Computed values

Au1 In1(10-10) surface (space group P6_3/mmc), d_slab = 11.2 Å / DFT (PBEsol) / mean density of states in a window of roughly ±0.2 eV centred on EF 0.421 states/eV per atom
Ce1 Cu2 Li1 P2(11-20) surface (space group P-3m1), d_slab = 5.9 Å / PBEsol+SOC / workfunction 3.65 eV
Sn1 Ti3(100) surface (space group I4/mmm), d_slab = 6.0 Å / DFT (PBEsol) / workfunction 4.11 eV
I6 Li2 Te1, antimony incorporated on the tellurium sublattice in a sheet, sublattice concentration 1/7 / WC / IP 6.06 eV
In1 S2 Y4 (space group P2_1/m), tin incorporated on the indium sublattice, sublattice concentration 1/4 / DFT (r2SCAN) / lattice parameter a 3.958 Å / b 13.50 Å / c lattice constant 6.871 Å / average of the 6 shortest interatomic distances from the doping site 3.131 Å / atomic volume change ΔΩ/Ω0 -0.195 %
Cd1 Mg3 O6 Sn2 (space group Pm) / hybrid DFT (HSE06) / calculated largest eigenvalue gap in the neighborhood of the Fermi level 2.170 eV / calculated energy gap between occupied and unoccupied states 2.170 eV
Au5 Cr3 (space group Cmmm), molybdenum incorporated on the chromium sublattice (next to 8 Au and 4 Cr), sublattice concentration 1/12 / DFT (r2SCAN) (remark: not the ground state; doubtful) / lattice parameter a 7.786 Å / b 8.350 Å / c lattice constant 4.184 Å / average of the 12 shortest interatomic distances from the doping site 2.862 Å / atomic volume change ΔΩ/Ω0 -0.378 %
Ba1 Mg2 Sn2(100) surface (space group P4/nmm), d_slab = 9.7 Å / hybrid DFT (HSE06) / mean density of states in a window of roughly ±0.2 eV centred on EF 0.242 states/eV per atom
CdHgZn2Te2Se2 (space group Pm) / DFT (PBEsol) / bulk modulus 50 GPa
Cd2 Mg2 S5 Zn1(100) surface (space group Imm2), d_slab = 6.0 Å / HSE12s+SOC (remark: doubtful: it includes the strain energy of another functional's geometry) / surface formation energy 0.55 J/m2
As2 Ca1 Fe1 Ni1 (space group I-4m2) / DFT (PBEsol) (remark: not the ground state; without LO-TO splitting) / maximum zone-center phonon frequency (no LO-TO splitting) 284 cm^-1
Mg5 Y3 (space group Cmmm), lithium incorporated on the magnesium sublattice (site 3 of 3), sublattice concentration 1/20 / DFT (PBEsol) / mean density of states in a window of roughly ±0.4 eV centred on EF 0.867 states/eV per atom
Sn1 Ta5 (space group Cmmm) / MS-B86bl / mean density of states in a window of roughly ±0.2 eV centred on EF 0.713 states/eV per atom
Ca3 Ni2 S12 Sr5 (space group R32) / B1WC / calculated E_gap 1.23 eV
Ag1 B1 Hg2 Se4 (space group I-4) / EV93 (remark: doubtful: the gap is so narrow that the bands may be inverted) / directional harmonic mean hole mass ⟨1/mh*⟩⁻¹ 0.088 m0
Al4 As4 Cd1 Se1(11-20) surface (space group R3m), d_slab = 6.1 Å / hybrid DFT (HSE06) / calculated E_gap 1.14 eV